amorphous indium-gallium oxide (1:1 In:Ga), mean spectrum of 8 random O atoms, defect-free, quenched sample 3, 1 eV broadening, energy scale calibrated to ZnO's measured peak | LAK with a full core hole on r2SCAN geometries (remark: such values missed their lab check; a learned potential made the glass) | X-ray absorption onset E_onset at the O K edge (0.25 Mb criterion): 532.03 eV | centroid energy of the O K-edge absorption spectrum between 528 and 548 eV: 538.58 eV | photon energy of the 1st of 3 absorption maxima at the oxygen K edge: 534.5 eV | energy of the 2nd of 3 peaks in the O K-edge XANES: 536.9 eV | E_peak (O K-edge absorption, peak 3 of 3): 539.9 eV
amorphous In-Ga-Zn oxide (In:Ga:Zn = 10:1:1), O atom (neighbours Ga at 1.88 Å (which has 4 O), In at 2.14 Å (6 O), In at 2.22 Å (5 O), In at 2.24 Å (6 O)), defect-free, quenched sample 1, 1 eV broadening, energy scale calibrated to ZnO's measured peak | r2SCAN with a full core hole (remark: such values missed their lab check; a learned potential made the glass) | X-ray absorption onset E_onset at the O K edge (0.25 Mb criterion): 532.31 eV | centroid energy of the O K-edge absorption spectrum between 528 and 548 eV: 538.51 eV | photon energy of the 1st of 2 absorption maxima at the oxygen K edge: 534.3 eV | energy of the 2nd of 2 peaks in the O K-edge XANES: 538.4 eV
low-density amorphous InGaZnO4 (5.24 g/cm³), O atom (neighbours Ga at 1.92 Å (which has 4 O), Ga at 1.94 Å (4 O), Zn at 2.00 Å (3 O), Zn at 2.34 Å (4 O); 2.68 Å from the defect) at an O vacancy (charge 0; the missing O was bonded to 2 In and 2 Zn; nearest metals In at 1.7 Å, Zn at 1.9 Å, In at 2.1 Å, Zn at 2.1 Å and Ga at 3.4 Å), 1 eV broadening, energy scale calibrated to ZnO's measured peak | LAK with a full core hole on r2SCAN geometries (remark: such values missed their lab check; a learned potential made the glass) | X-ray absorption onset E_onset at the O K edge (0.25 Mb criterion): 532.26 eV | centroid energy of the O K-edge absorption spectrum between 528 and 548 eV: 538.76 eV | photon energy of the 1st of 2 absorption maxima at the oxygen K edge: 533.9 eV | energy of the 2nd of 2 peaks in the O K-edge XANES: 542.0 eV
amorphous oxide with a metal composition of In:Ga:Zn = 5:1:6, O atom (neighbours Ga at 1.86 Å (which has 4 O), Zn at 1.96 Å (4 O), In at 2.15 Å (5 O), Zn at 2.29 Å (4 O); 2.83 Å from the defect) at an O vacancy (charge +2; the missing O was bonded to 1 In, 1 Ga and 2 Zn; nearest metals In at 2.2 Å, Zn at 2.6 Å, Zn at 2.8 Å, Ga at 2.9 Å and Zn at 3.0 Å), 1 eV broadening, energy scale calibrated to ZnO's measured peak | r2SCAN with a full core hole (remark: such values missed their lab check; a learned potential made the glass; the structure isn't a minimum in HSE06) | X-ray absorption onset E_onset at the O K edge (0.25 Mb criterion): 531.67 eV | centroid energy of the O K-edge absorption spectrum between 528 and 548 eV: 538.45 eV | photon energy of the 1st of 3 absorption maxima at the oxygen K edge: 535.5 eV | energy of the 2nd of 3 peaks in the O K-edge XANES: 537.4 eV | E_peak (O K-edge absorption, peak 3 of 3): 543.4 eV
amorphous In-Ga-Zn oxide (In:Ga:Zn = 1:3:6), O atom (neighbours Ga at 1.79 Å (which has 4 O), Ga at 1.82 Å (4 O), Zn at 2.34 Å (5 O)), defect-free, quenched sample 2, 1 eV broadening, energy scale calibrated to ZnO's measured peak | r2SCAN with half a core hole (remark: such values missed their lab check; a learned potential made the glass) | X-ray absorption onset E_onset at the O K edge (0.25 Mb criterion): 532.20 eV | centroid energy of the O K-edge absorption spectrum between 528 and 548 eV: 539.01 eV | photon energy of the 1st of 3 absorption maxima at the oxygen K edge: 536.7 eV | energy of the 2nd of 3 peaks in the O K-edge XANES: 540.1 eV | E_peak (O K-edge absorption, peak 3 of 3): 545.1 eV
amorphous oxide with a metal composition of In:Ga:Zn = 4:1:1, O atom (of a hydroxyl; neighbours In at 2.12 Å (which has 6 O), In at 2.20 Å (6 O), In at 2.38 Å (6 O); H at 0.984 Å; 0.98 Å from the defect) at interstitial H (charge +1; as a hydroxyl; nearest metals In at 2.7 Å, In at 2.7 Å, In at 2.8 Å, In at 3.0 Å and In at 3.1 Å), 1 eV broadening, energy scale calibrated to ZnO's measured peak | r2SCAN with a full core hole (remark: such values missed their lab check; a learned potential made the glass; the structure isn't a minimum in HSE06; includes a lasting rearrangement of the glass) | X-ray absorption onset E_onset at the O K edge (0.25 Mb criterion): 533.25 eV | centroid energy of the O K-edge absorption spectrum between 528 and 548 eV: 539.53 eV | photon energy of the 1st of 2 absorption maxima at the oxygen K edge: 537.3 eV | energy of the 2nd of 2 peaks in the O K-edge XANES: 545.1 eV
amorphous In-Ga-Zn oxide (In:Ga:Zn = 5:1:3), O atom (neighbours Ga at 1.89 Å (which has 4 O), Zn at 2.02 Å (4 O), In at 2.24 Å (6 O), In at 2.42 Å (5 O); 2.7 Å from the defect) at an O vacancy (charge 0; the missing O was bonded to 4 In; nearest metals In at 1.7 Å, In at 1.9 Å, In at 2.1 Å, In at 2.6 Å and Zn at 3.2 Å), 1 eV broadening, energy scale calibrated to ZnO's measured peak | LAK with a full core hole on r2SCAN geometries (remark: such values missed their lab check; a learned potential made the glass; it may ionize in a larger cell) | X-ray absorption onset E_onset at the O K edge (0.25 Mb criterion): 531.97 eV | centroid energy of the O K-edge absorption spectrum between 528 and 548 eV: 538.27 eV | photon energy of the 1st of 2 absorption maxima at the oxygen K edge: 533.7 eV | energy of the 2nd of 2 peaks in the O K-edge XANES: 536.7 eV
amorphous In-Ga-Zn oxide (In:Ga:Zn = 1:2:1), O atom (neighbours Ga at 1.91 Å (which has 5 O), Zn at 2.00 Å (4 O), In at 2.08 Å (5 O), Zn at 2.27 Å (5 O)), defect-free, quenched sample 3, 1 eV broadening, energy scale calibrated to ZnO's measured peak | r2SCAN with half a core hole (remark: such values missed their lab check; a learned potential made the glass) | X-ray absorption onset E_onset at the O K edge (0.25 Mb criterion): 532.03 eV | centroid energy of the O K-edge absorption spectrum between 528 and 548 eV: 538.58 eV | photon energy hν of the single maximum in the O K-edge photoabsorption cross-section: 537.2 eV